Calculated properties

With r²SCAN+rVV10, we obtain for the ligand transfer F* + Al(CH3)3 → CH3* + AlF(CH3)2, which hands CH3 to a top Hf atom (originally bonded to 6 F; already with 1 CH3 in place of as many F) on HfF4(100) (1.52 nm² supercell) (remark: not checked against measurements) an adsorption energy of the reactant in the initial state, negative when bound of -1.20 eV, an energy of reaction from the isolated reactants to the adsorbed products, without desorption of -1.40 eV and a reaction energy from the separated reactants to the separated products, in the surface's lowest form found of 0.46 eV.
With PBEsol on HSE06 geometries, we obtain for a W substitutional on Hf (W_Hf) in ferroelectric orthorhombic HfO2 (charge -2, spin 1, about C1 symmetry, nucleus: Hf with 7 O at 2.06 to 2.21 Å, 3.45 Å from the atom with the most spin) (remark: hardly checked against measurements for such a metal; this charge is never the stable one; the electron may be partly the host's own; the isotropic part lacks core polarization) a ¹⁷⁷Hf Fermi contact hyperfine interaction of 7.72 MHz and a ¹⁷⁷Hf anisotropic hyperfine parameter b (A∥ = a + 2b) of 0.23 MHz.
With optB88-vdW on rev-vdW-DF2 geometries, we obtain for an ordered monolayer of the carboxylic acid C8H8O2 (R-COOH → RCOO* + ½ H2, R = benzyl) on clean Ir(111) (remark: this kind of calculation missed its lab check) an energetically most favorable coverage on a per-molecule basis (out of 3.93, 4.49 and 5.24) of 3.93 molecules/nm².
Calculations on an O atom (neighbours Ga at 1.85 Å (which has 4 O), In at 2.07 Å (6 O), In at 2.18 Å (6 O), In at 2.39 Å (6 O)) in amorphous In-Ga mixed oxide with a molar In-to-Ga ratio of 2:1 (defect-free, melt-quenched sample 7, broadened by 1 eV, energy scale aligned to the experimental peak of ZnO) with LAK with a full core hole on r²SCAN geometries (remark: not checked against measurements; a learned potential made the glass) yield a maximum cross-section σ_max of the 1st of 3 O K-edge absorption peaks of 0.91 Mb, an oxygen K-edge photoabsorption cross section at peak 2 of 3 of 0.86 Mb and an O K-edge absorption cross section at the 3rd of 3 peaks of 0.32 Mb.
Calculations on grain boundary diffusion of B along the Σ5 (310)[001] symmetric tilt grain boundary in fcc Rh with RPBE (remark: the same calculation in r2SCAN missed its lab check) yield an interstitial B migration energy along [001] of 1.05 eV and an interstitial B migration energy along [1-30] of 0.89 eV.
With a mean-field microkinetic model on r²SCAN+rVV10//rev-vdW-DF2 (worse than guessing on published processes), we obtain for thermal ALD of HfSi on Si-terminated HfSi(210) (axes b < c < a) from HfCpCl3, then SiCl4, then H2 (doses: 10 Pa for 2 s then 100 Pa for 10 s then 100 Pa for 10 s, with 5 s purges) (remark: this model missed its lab check; the model has no sink for the precursor's carbon, so any that stays limits growth; some by-products' volatility is assumed; no growth of HfSi, with solid HfC favoured; that may be false, as this functional puts deposition too far uphill) a net areal density of Hf atoms added per cycle at 100 °C of 0.00 atoms/nm², a net areal density of Si atoms added per cycle at 100 °C of 0.00 atoms/nm², a net areal density of Hf atoms added per cycle at 200 °C of 0.00 atoms/nm² and a net areal density of Si atoms added per cycle at 200 °C of 0.00 atoms/nm².
Calculations on Co_Al at the Σ7 (321)[-111] STGB in CsCl-type NiAl (solute coverage 3.26 atoms/nm²) with LDA + Landauer transport (remark: the same calculation in r2SCAN missed its lab check on pure metals' clean boundaries; the functionals differ widely on the added resistance; what a magnetic solute adds depends strongly on the functional; may not be converged) yield a segregation-induced change in GB specific resistance of 0.106 fΩ m², a RA of 0.800 fΩ m², an average electron reflection coefficient of 45.7 % and a Landauer G/A of 0.5709 ×10¹⁵ S/m².
With rev-vdW-DF2, we obtain for SiH3 on CoSi2(111), Si termination, precovered with 2.7 (Cp) per nm² (supercell area of 1.49 nm²) (remark: this method missed its lab check on clean surfaces; the search may have missed a lower arrangement of the layer; the clean surface's cell may differ in width) a ΔE_ads relative to the clean surface (positive = weaker adsorption) of 0.32 eV.
With DD-PBE0, we obtain for Cl on O's site in amorphous Ga-Zn oxide (Ga:Zn = 1:5) (at an O site originally bonded to Ga at 1.82 Å, Ga at 1.84 Å, Zn at 1.98 Å) (remark: a learned potential made the glass; not checked against measurements; one site in one model) a Fermi level, counted upwards from the conduction band minimum, at which the ion takes two electrons and parts into a neutral O vacancy and a distant ion (charge +1) of -0.49 eV.
With HSE, we obtain for V_O defect in amorphous Ga2O3 (mean across 26 O positions with 3-fold coordination by Ga) (remark: a learned potential made the glass; not checked against measurements; the RPA puts such levels lower in energy) a charge-state transition level (2+/0) under the CBM of 0.50 eV.
With r²SCAN ΔSCF on r²SCAN+rVV10 geometries, we obtain for a C atom (in C6H17HfN2O; bonded to 2 H, N and C; C-N 1.46 Å, C-C 1.53 Å) of the adsorbed product of the step O-Hf(NEtMe)3* + H2O → O-Hf(NEtMe)2(OH)* + HNEtMe (earlier: Hf(NEtMe)4 binds at O-H and loses NEtMe as HNEtMe) on amorphous InGaZnO4 with 6.9 OH per nm² (coverage 0.86 per nm²) (remark: its lab check passed, but had no case like this; one small patch, and a learned potential made the glass; the surface is metastable, as it has a lower form; the product may have lower forms) an E_B(C 1s) (adsorbate-free surface E_vac = 0, calibrated to one experimental line) of 289.72 eV.
Calculations on an added F atom (bonded to 2 Al at 1.90 to 2.10 Å and 1 Ga at 1.98 Å; 0.8 Å into the amorphous Al2O3 from the interface at the Ga face (0001) of Al0.25Ga0.75N) at an O vacancy with added F (charge +1; 0.8 Å into the amorphous Al2O3 from the interface at the Ga face (0001) of Al0.25Ga0.75N) in a stack of Al2O3/Al0.25Ga0.75N(0001) with HSE06 ΔSCF (remark: atoms' shifts narrowly missed their lab check; one small model of the interface; the glass has partly ordered) yield a F 1s line position on the binding-energy scale (Al0.25Ga0.75N VBM at zero, calibrated to one measured line) of 684.74 eV.
With r²SCAN, we obtain for RuSi in Pm-3m (isotropic in-plane tensile strain, (111) orientation, out-of-plane lattice spacing optimized) a minimum acoustic tensor eigenvalue ρv² under 4% biaxial strain of 73.0 GPa.
With PBE0-D3(BJ)/SMD//B3LYP-D4, we obtain for the breaking of the In-O bond in a cluster model of In2O3, In(OH)2(H2O)-OIn(OH)2(H2O), on reaction with OH⁻ in the aqueous phase (hydrolytic pathway, 1 M etchant, 3 added explicit waters) (remark: this method missed its lab check; the change with temperature is unreliable; the metal has fewer neighbors than in many solids, so may react far more easily than its film; the metal may hold too few waters; ωB97M-V's barriers on metals are below measured ones; forms with a further bridge, which can be much lower, were left out) a log10 k (Eyring, per bond, k in s⁻¹, 80 °C, 1 M etchant) of 10.0.
With PBEsol on HSE06 geometries, we obtain for a Cd substitutional on Si (Cd_Si) in alpha-quartz O2Si in P3221 (charge -1, spin 1/2, about C1 symmetry, nucleus: O with 1 Si at 1.57 Å and 1 Cd at 2.05 Å, 2.97 Å from the atom with the most spin) (remark: the sign means little, as η is near 1) an electric quadrupole interaction constant eQV_zz/h of O-17 of 0.60 MHz.
Calculations on an O-vacancy defect near the Hf0.5Zr0.5O2(100) (orthorhombic)/Al2O3 (amorphous) interface (2.3 Å from interface 1 in a-Al2O3, coordinated by 3 Al) with HISS (remark: one site in one model; a lower structure may be missing; the same calculation in HSE06 missed its lab check) yield a U_eff (q = +1) of -1.00 eV.
Calculations on the gas-phase reaction between CrO2Cl2 and BCl3 yielding the addition product CrO(BCl2O)Cl3 with CCSD(T)//ωB97X-D3(BJ) (remark: not checked against measurements; part of the path wasn't followed, so the barrier may be higher; its basis overbinds saddles with such heavy atoms, so the barrier is probably too low) yield a H(TS) − ΣH(isolated starting reactants) at 298 K for step 2 of 2 on the singlet path of 65.8 kJ/mol.
Calculations on Bi on Ga's site in GaAlSb2 in P-4m2 (an ordered alloy) with r²SCAN+rVV10 yield a N_unpaired (q = +2) of 0.0, a N_unpaired (q = +1) of 1, a N_unpaired (q = 0) of 0.0 and a local magnetic moment on the Bi atom in charge state +1, within its PAW sphere of -0.03 Bohr magnetons.
Calculations on a Zn substitutional on N (Zn_N) in NTa in P-6m2 with PBEsol on r²SCAN geometries (remark: not checked against measurements; may not be converged with the cell's size) yield a solution energy of Zn relative to bulk Zn and N2 of 9.30 eV.
With rev-vdW-DF2//r²SCAN+rVV10, we obtain for initially bare rutile TiO2(110), after replacing 3.5 O per nm² by S (1.15 nm² cell) (remark: sensitive to the slab's thickness) a ΔV_vac relative to the unmodified surface, referenced to the bulk-like potential in the slab interior of 0.32 eV.
Calculations on the reaction SnH3* + H* → SnH2* + H2(g) (elimination from an adsorbed fragment; the group's H leaves with the other site's H) at two bonded surface atoms (Si-SnH3 and Si-H) on Si(110) slab with the remaining surface sites capped by H atoms (cell area 1.25 nm²) with RPBE//r²SCAN+rVV10 (remark: not checked against measurements) yield an activation energy of 1.78 eV.
Calculations on the aqueous cleavage of the Si-Sn bond of SiH2(OH)-SnH3 (a cluster model of SiGeSn) by HF2⁻ (3 further explicit waters, etchant at 1 mol/L, associative path) with ωB97M-V/C-PCM//B3LYP-D4 (remark: this method missed its lab check; no saddle was found, so a constrained structure stands in for it) yield a ΔG‡(TS1) vs. separated reactants (Si–F formation, 25 °C) of 41.6 kJ/mol.
With HSE06 (relaxed in HSE06) + transition-state theory with r²SCAN prefactors, we obtain for oxygen vacancy in amorphous indium–gallium oxide (In:Ga atomic ratio 1:5) (averaged over sites) (remark: a learned potential made the glass; not checked against measurements; leaves out hops that are too fast for the theory, which lowers the mean) a log10(k/s⁻¹) for the lowest-barrier vacancy jump at 100 °C, q = +2 of 2.3, a log10(k/s⁻¹) for the lowest-barrier vacancy jump at 250 °C, q = +2 of 5.3 and a log10(k/s⁻¹) for the lowest-barrier vacancy jump at 400 °C, q = +2 of 7.0.
Calculations on an O atom (bonded to 2 Ga and 1 Zn; 3.44 Å from the defect) at interstitial H (charge -1; as a hydroxyl; nearest metals Ga at 2.4 Å, Zn at 2.4 Å, Ga at 2.5 Å, Ga at 2.5 Å and In at 2.8 Å) in amorphous indium gallium zinc oxide with an atomic ratio of In:Ga:Zn = 1:4:1 with LAK on r²SCAN geometries (remark: such values missed their lab check; a learned potential made the glass; metals trap two of the electrons, and in HSE06 such forms are almost never as stable as charge +1) yield a C_Q (e²qQ/h) of ¹⁷O of 4.95 MHz.